[HSE06 on r²SCAN geometries] amorphous In-Ga-Zn-O (In:Ga:Zn = 1:1:2), nearest metal to an H on metal at interstitial H (charge -1) (remark: such values missed their lab check; a learned potential made the glass; some sites include a lasting rearrangement of the glass; most sites probably have a lower form): size of the quadrupole coupling C_Q of ⁶⁷Zn (mean over 22 sites where that is Zn) = 21.5 MHz, size of the quadrupole coupling C_Q of ⁶⁷Zn (lowest of 22 sites where that is Zn) = 5.9 MHz, size of the quadrupole coupling C_Q of ⁶⁷Zn (highest of 22 sites where that is Zn) = 44.4 MHz, scatter (1σ) of the size of the quadrupole coupling C_Q of ⁶⁷Zn (over 22 sites where that is Zn) = 9.5 MHz, size of the quadrupole coupling C_Q of ⁶⁷Zn (mean over the 16 sites where it's bonded to 3 O and 1 H) = 22.8 MHz, size of the quadrupole coupling C_Q of ⁶⁷Zn (mean over the 5 sites where it's bonded to 4 O and 1 H) = 19.4 MHz
[HSE06 on r²SCAN geometries] amorphous In-Ga-Zn-O (In:Ga:Zn = 1:3:2), metal with a share of the trapped electrons at interstitial H (charge -1; with two electrons trapped on metals) (remark: such values missed their lab check; a learned potential made the glass; some sites include a lasting rearrangement of the glass; most sites are probably less stable than at charge +1): size of the quadrupole coupling C_Q of ⁶⁷Zn (mean over 6 sites where that is Zn) = 23.2 MHz, size of the quadrupole coupling C_Q of ⁶⁷Zn (lowest of 6 sites where that is Zn) = 16.4 MHz, size of the quadrupole coupling C_Q of ⁶⁷Zn (highest of 6 sites where that is Zn) = 35.9 MHz, scatter (1σ) of the size of the quadrupole coupling C_Q of ⁶⁷Zn (over 6 sites where that is Zn) = 7.2 MHz, size of the quadrupole coupling C_Q of ⁷¹Ga (mean over 20 sites where that is Ga) = 23.8 MHz, size of the quadrupole coupling C_Q of ⁷¹Ga (lowest of 20 sites where that is Ga) = 12.4 MHz